1. tetragonal Ir2MoIn (P4/mmm): RPA@r2SCAN formation energy -0.2 eV/atom
2. Ba2MgZnN (P4/mmm): SCAN+rVV10 formation energy -0.4 eV/atom
3. cubic LaMg2Y (Fm-3m): GGA-PBEsol formation energy -0.1 eV/atom
4. tetragonal SnAl8 (I4/mmm): GGA-PBEsol formation energy 0.1 eV/atom
5. cubic IrHf3 (Pm-3n): GGA-PBEsol formation energy -0.5 eV/atom
6. Nb2ReTe6 (C2/m): r2SCAN+D3(BJ) formation energy -0.3 eV/atom
7. Hf6Si2BC (C2/m): TM (remark: doubtful: it includes the strain energy of another functional's geometry) formation energy -0.8 eV/atom
8. orthorhombic Tl2BeGeTe4 (Fmm2): r²SCAN formation energy -0.3 eV/atom
9. Hf2Nb3CrN6 (P3m1): GGA-PBEsol formation energy -1.3 eV/atom
10. tetragonal MoZr2Hg (P4/mmm): PBEsol+SOC (remark: doubtful: it includes the strain energy of another functional's geometry) formation energy -0.2 eV/atom
11. TiRuIr2Si5 (P3m1): r²SCAN formation energy -0.6 eV/atom
12. trigonal Ga3CuSc2 (P3m1): HSE formation energy -0.6 eV/atom
13. tetragonal Sn2Au2Ce (I4/mmm): HSE (remark: doubtful: it includes the strain energy of another functional's geometry) formation energy -0.7 eV/atom
14. rhombohedral InFe6Si (R-3m): DFT-LDA (remark: doubtful: it includes the strain energy of another functional's geometry) formation energy 0.0 eV/atom
15. monoclinic WMoTi2Pt2S12 (C2): rev-vdW-DF2 formation energy -0.8 eV/atom
16. PtW2Te3Se3 (R3): LAK (remark: doubtful: it includes the strain energy of another functional's geometry) formation energy 0.0 eV/atom
17. tetragonal PtCo4Ir3 (P4mm): MACE-MPA-0 (machine-learned potential) formation energy 0.1 eV/atom
18. orthorhombic Ga2Ti5ZrO2 (Amm2): HSE formation energy -1.4 eV/atom
19. Ruddlesden-Popper HfSr2O4 (I4/mmm): RPA@r2SCAN formation energy -3.5 eV/atom
20. Lu2Sc3GaN6 (Pm): HSE formation energy -1.7 eV/atom
21. tetragonal BiLaS (P4/nmm): r²SCAN (remark: doubtful: it includes the strain energy of another functional's geometry) formation energy -1.7 eV/atom
22. tetragonal NbZr2HfO8 (I4/mmm): AM05 (remark: doubtful: it includes the strain energy of another functional's geometry) formation energy -3.2 eV/atom
23. YCoMn (Pmma): PET-OMat-S (machine-learned potential) formation energy 0.0 eV/atom
24. rhombohedral Ga6O (R-3m): GGA-PBEsol formation energy -0.3 eV/atom
25. Cd2Al2O4Se (P-3m1): HSE06+D3(BJ) (remark: doubtful: it includes the strain energy of another functional's geometry) formation energy -1.9 eV/atom
26. monoclinic Ru3FeCa2Si2P2 (Cm): GGA-PBEsol formation energy -0.8 eV/atom
27. cubic Ti7Ir (Fm-3m): RPA@r2SCAN formation energy -0.1 eV/atom
28. InGa5N5As (P3m1): PET-OMAD-S (machine-learned potential) (remark: doubtful: it includes the strain energy of another functional's geometry) formation energy -0.4 eV/atom
29. tetragonal Li4BaGeSi2 (P4/mmm): GGA-PBEsol formation energy -0.2 eV/atom
30. hexagonal ErSH (P-6m2): SevenNet-l3i5 (machine-learned potential) formation energy -1.5 eV/atom
31. tetragonal Sr6SiGeO2 (P4/mmm): GGA-PBEsol formation energy -1.4 eV/atom
32. C6H28N6S6Sn2 (P-1): r²SCAN formation energy -0.3 eV/atom